According to HSE06//r2SCAN+rVV10, the reaction OH(surface) + HBr(g) → Br(surface) + H2O(g) on rearranged OH-bearing amorphous InGaZnO4 slab with 3.4 Br atoms per nm² in place of OH (1.16 nm² cell) (remark: not checked against measurements; a rebuilt layer, which a real surface needn't reach; one patch of a glass that a learned potential made) has a mean energy change of the reaction on going from zero to this coverage of -0.83 eV and a coverage-averaged reaction energy, 1.7 nm⁻² → this coverage of -0.71 eV. At the r2SCAN+rVV10 level, the reaction O-MoCl4* + SiH4 → O-MoHCl3* + SiH3Cl (ligand swap with a co-reactant; following O-H* + MoCl5 → O-MoCl4* + HCl; the grafted Mo is bonded to one O of the surface) on α-cristobalite SiO2(101) with 4.9 single silanols per nm² (1.63 nm² cell) shows a new Mo-H bond length in the product of 1.66 Å.